Calculations on orthorhombic Sr-Fe-Pd-Al compound SrFePdAl$_{5}$ (Imm2) with r2SCAN meta-GGA yield a magnetisation of 0.17 T and a spin polarisation at Fermi level of -24 %.
Calculations on eta-Ti$_{3}$NiAl$_{2}$O with r2SCAN meta-GGA yield an electrons per atom (filled shells, Ti 3d) of 2.9, a band centre from the Fermi level (filled shells, Ti 3d) of -1.83 eV, an electrons per atom (filled shells, Ni 3d) of 8.9, a band centre from the Fermi level (filled shells, Ni 3d) of -2.39 eV, an electrons per atom (filled shells, Al 3p) of 2.6 and a band centre from the Fermi level (filled shells, Al 3p) of -3.18 eV.
With r2SCAN+U, we obtain for KNaMn2F6 (Cm) a volume of 14 Å³ per atom.
With r2SCAN meta-GGA, we obtain for tetragonal Pr$_{2}$O$_{2}$BrCl (P4mm) a hole mass (in the ab plane) of 1.6 m_e and a hole mass (along c) of 2.5 m_e.
Calculations on monoclinic SrY$_{5}$Se$_{6}$ (strontium yttrium selenide) (C2/m) with r2SCAN+rVV10 yield a mean Bader basin volume (Sr) of 17.7 Å³, a mean Bader basin volume (Y) of 16.3 Å³ and a mean Bader basin volume (Se) of 32.3 Å³.
With r2SCAN meta-GGA, we obtain for monoclinic Mn-Cu-Au compound MnCuAu$_{4}$ (C2/m) a bulk modulus of 141 GPa.
With r2SCAN meta-GGA, we obtain for tetragonal Rh$_{2}$IrInB (rhodium iridium indium boride) (P4/mmm) a states at the Fermi level per eV per atom of its element (Rh 4d) of 1.03, a states at the Fermi level per eV per atom of its element (Ir 5d) of 0.87, a states at the Fermi level per eV per atom of its element (In 5s) of 0.013, a states at the Fermi level per eV per atom of its element (In 5p) of 0.018 and a states at the Fermi level per eV per atom of its element (B 2p) of 0.019.
With r2SCAN meta-GGA, we obtain for Pd3AuAs8 (R-3) a states at Fermi level with spin-orbit coupling of 0.32 per eV per atom.